DFT results

According to r2SCAN molecular dynamics, one impact of a neutral 6.8 eV Xe atom on bare Pt(111) slab (polar angle of incidence 45°, impact parameters of 0.97 Å and 1.34 Å with respect to two first-layer Pt atoms, surface temperature 0 K) (remark: one trajectory, not a mean) has a greatest depth of the Xe (below the host's highest atom, negative above it) of -1.80 Å, a closest approach of the projectile to any Pt atom of 2.22 Å and a greatest recoil energy of any of the slab's Pt atoms of 1.23 eV.